Computed values

Crystal; Case; Theory; Remark; Result
wurtzite CoO(0001) with 5.7 bridging OH per nm² (a model of native cobalt oxide); "reaction C3H9OSi* + H* → C3H10OSi at a full inhibitor layer of (dimethylamino)trimethylsilane (bound by SiMe3(NMe2) + H* → SiC3H9* + C2H7N; 2.8 per nm²), A = 1.40 nm² per cell"; transition-state theory on HSE06-D3(BJ)//r2SCAN+rVV10; "r2SCAN+rVV10 missed its lab check on layers' densities and losses; the saddle may be that of another motion"; "log10 of the net rate per site in s⁻¹, ignoring competing reactions (150 °C) -15.0; log10 of the net rate per site in s⁻¹, ignoring competing reactions (250 °C) -8.6; log10 of the net rate per site in s⁻¹, ignoring competing reactions (350 °C) -4.3; log10 of the net rate per site in s⁻¹, ignoring competing reactions (450 °C) -1.2"
clean ruthenium (0001) surface; "reaction Hf(NMe2)4 → C8H23HfN4* + H* (by C-H scission; Hf(NMe2)4 = tetrakis(dimethylamido)hafnium) at a full inhibitor layer of 1-octanethiol (bound by OctSH → C8H17S* + ½ H2; 5.7 per nm²), in-plane cell area 1.57 nm², pressure of the gas 10 Pa"; transition-state theory on optB88-vdW//r2SCAN+rVV10; "not checked against measurements; a structure isn't fully relaxed; from a constrained structure, not a true saddle; the final products' energy is unknown; the inhibitors move aside, over an unknown barrier; with estimated vibrations"; "log10 of the net rate per site in s⁻¹, ignoring competing reactions (150 °C) -71.5; log10 of the net rate per site in s⁻¹, ignoring competing reactions (250 °C) -59.1; log10 of the net rate per site in s⁻¹, ignoring competing reactions (350 °C) -50.7"
a-SiO₂ with a surface OH coverage of 4.1 per nm²; "reaction O-H* + HfCl4 → O-HfCl3* + HCl at a full inhibitor layer of phenylphosphonic acid (bound by PhPO3H2 + OH* → PC6H6O3* + H2O; 3.4 per nm²), less one molecule per cell,, in-plane cell area 1.45 nm², pressure of the gas 10 Pa"; transition-state theory on HSE06-D3(BJ)//r2SCAN+rVV10; "not checked against measurements; one patch of a glass that a learned potential made; the slab has a lower form; with estimated vibrations"; "log10 of the net rate per site in s⁻¹, ignoring competing reactions (150 °C) -6.8; log10 of the net rate per site in s⁻¹, ignoring competing reactions (250 °C) -3.0; log10 of the net rate per site in s⁻¹, ignoring competing reactions (350 °C) -0.4"
amorphous WO₃ with 4.1 OH/nm² (native-oxide model for W) after O-H* + MoOF₄ → O-MoOF₃* + HF; reaction MoOF3* + H2 → MoHOF2* + HF, in-plane cell area 1.46 nm², pressure of the gas 10 Pa; transition-state theory on HSE06-D3(BJ)//r2SCAN+rVV10; "not checked against measurements; one patch of a glass that a learned potential made; the precursor's own reaction is doubtful"; "log10 of the net rate per site in s⁻¹, ignoring competing reactions (150 °C) -13.9; log10 of the net rate per site in s⁻¹, ignoring competing reactions (250 °C) -10.7; log10 of the net rate per site in s⁻¹, ignoring competing reactions (350 °C) -8.6; log10 of the net rate per site in s⁻¹, ignoring competing reactions (450 °C) -7.0"
clean tungsten (110) surface; "reaction Mo(NMe2)4 → Mo(NMe2)3* + NMe2* (Mo(NMe2)4 = tetrakis(dimethylamido)molybdenum) at a full inhibitor layer of butanethiol (bound by BuSH → C4H9S* + ½ H2; 6.1 per nm²), in-plane cell area 1.48 nm², pressure of the gas 10 Pa"; transition-state theory on rev-vdW-DF2//r2SCAN+rVV10; "not checked against measurements; a surface atom is drawn up, over an unknown barrier; from a constrained structure, not a true saddle; the final products' energy is unknown; with estimated vibrations"; "log10 of the net rate per site in s⁻¹, ignoring competing reactions (150 °C) -110.6; log10 of the net rate per site in s⁻¹, ignoring competing reactions (250 °C) -90.6; log10 of the net rate per site in s⁻¹, ignoring competing reactions (350 °C) -77.1"
a-HfO₂ with a surface OH coverage of 6.7 per nm²; "reaction O-H* + Hf(NEtMe)4 → O-Hf(NEtMe)3* + HNEtMe (Hf(NEtMe)4 = tetrakis(ethylmethylamido)hafnium) at a full inhibitor layer of ethanol (bound by EtOH + OH* → C2H5O* + H2O; 5.9 per nm²), less one molecule per cell,, in-plane cell area 1.19 nm², pressure of the gas 10 Pa"; transition-state theory on r2SCAN+rVV10; "not checked against measurements; crowded by its periodic images; one patch of a glass that a learned potential made; with estimated vibrations"; "log10 of the net rate per site in s⁻¹, ignoring competing reactions (150 °C) -21.9; log10 of the net rate per site in s⁻¹, ignoring competing reactions (250 °C) -19.1; log10 of the net rate per site in s⁻¹, ignoring competing reactions (350 °C) -17.2"
bare TiN(100); "reaction Ru(cymene)(chd) → Ru(chd)* + cymene* (Ru(cymene)(chd) = (1,3-cyclohexadiene)(p-cymene)ruthenium) at a full inhibitor layer of acetylacetone (enol) (bound by Hacac → C5H7O2* + ½ H2; 3.4 per nm²), less one molecule per cell,, 1.78 nm² cell, gas at 10 Pa"; transition-state theory on optB88-vdW//r2SCAN+rVV10; "not checked against measurements; from a constrained structure, not a true saddle; its electronic state is in doubt; the final products' energy is unknown; with estimated vibrations"; "log10 of the net rate per site in s⁻¹, ignoring competing reactions (150 °C) -54.8; log10 of the net rate per site in s⁻¹, ignoring competing reactions (250 °C) -44.8; log10 of the net rate per site in s⁻¹, ignoring competing reactions (350 °C) -38.0"
bare Cu(111); "reaction [C6H5S]* + Ru(tmm)(CO)3 → [C6H5S]Ru(tmm)(CO)2* + CO (Ru(tmm)(CO)3 = tricarbonyl(trimethylenemethane)ruthenium) at a full inhibitor layer of benzenethiol (bound by PhSH → C6H5S* + ½ H2; 5.4 per nm²), less one molecule per cell,, 1.48 nm² cell, gas at 10 Pa"; transition-state theory on optB88-vdW//r2SCAN+rVV10; "not checked against measurements; a lower path may exist; from a constrained structure, not a true saddle; the final products' energy is unknown; with estimated vibrations"; "log10 of the net rate per site in s⁻¹, ignoring competing reactions (150 °C) -51.9; log10 of the net rate per site in s⁻¹, ignoring competing reactions (250 °C) -42.2; log10 of the net rate per site in s⁻¹, ignoring competing reactions (350 °C) -35.6"